Simulation summary

DFT-PBEsol predicts that the neutral Pt vacancy (4-fold site) in Al4PdPt3Sr2 (P-4m2) (30-site supercell, all Δμ = 0 relative to the elemental phases) has a defect formation energy of 2.33 eV.

DFT-PBEsol predicts that a neutral native La interstitial in Ga2AgAu4La (R-3m) (32-site supercell, all Δμ = 0 relative to the elemental phases) (remark: doubtful) has a defect formation energy of 1.44 eV.